Simulation summary

| Crystal | Symmetry | System | Theory | Remark | Result |
|---|---|---|---|---|---|
| zinc-blende gallium(III) arsenide | - | Se–vacancy complex (SeAs–VAs), net spin 0 μB at charge 0 and 1 μB at charge -1 | DD-r²SCAN | one charge is never the lowest (negative U); the same atoms are lower as another defect; it has rearranged away from the named sites; one vibration describes it poorly; such values missed their lab check | effective vibrational quantum ħΩ at charge 0 along the generalized coordinate Q between charge states 0 and -1 11 meV; Huang–Rhys factor in charge state -1, starting from the geometry of charge state 0 87; effective vibrational quantum ħΩ at charge -1 along the generalized coordinate Q between charge states 0 and -1 10 meV |
| A-lanthana | - | O self-interstitial (O_i), net spin 0 μB at charge 0 and 1 μB at charge -1, in a metastable form at charge 0 | DFT-r2SCAN | one charge is never the lowest (negative U); one vibration describes it poorly; such values missed their lab check | effective vibrational quantum ħΩ at charge 0 along the generalized coordinate Q between charge states 0 and -1 55 meV; effective vibrational quantum ħΩ at charge -1 along the generalized coordinate Q between charge states 0 and -1 18 meV |
| beta-silicon nitride | - | B–C complex (BSi–CSi), net spin 2 μB at charge +1 and 1 μB at charge 0, in a metastable form at charge +1 | DD-r²SCAN | such values missed their lab check | effective vibrational quantum ħΩ at charge +1 along the generalized coordinate Q between charge states +1 and 0 57 meV; Franck–Condon energy EFC in final charge state 0, from the ground-state geometry of initial charge state +1 1.16 eV; Huang–Rhys factor in charge state 0, starting from the geometry of charge state +1 16; effective vibrational quantum ħΩ at charge 0 along the generalized coordinate Q between charge states +1 and 0 68 meV; emission linewidth at 0 K for electron capture by the +1 charge state 0.70 eV |
| alpha-quartz silicon dioxide | P3221, #154 | Zr–O complex (Zr_Si–O_i), net spin 2 μB at charge +2 and 1 μB at charge +1 | HISS | it has rearranged away from the named sites; one vibration describes it poorly; such values missed their lab check | effective vibrational quantum ħΩ at charge +2 along the generalized coordinate Q between charge states +2 and +1 28 meV; Huang–Rhys factor in charge state +1, starting from the geometry of charge state +2 56; effective vibrational quantum ħΩ at charge +1 along the generalized coordinate Q between charge states +2 and +1 34 meV |